First-principles data

An O atom (bonded to 1 In, 1 Ga and 2 Zn; 3.29 Å from the defect) at interstitial H (charge +1; as a hydroxyl; nearest metals Zn at 2.3 Å, Zn at 2.4 Å, Ga at 2.5 Å, Ga at 2.8 Å and In at 3.2 Å) in amorphous InGaZnO4 (cooled at 270 K/ps) was studied in HSE06 on r2SCAN geometries (remark: such values missed their lab check; a learned potential made the glass), where its oxygen-17 quadrupolar coupling C_Q equals -3.93 MHz.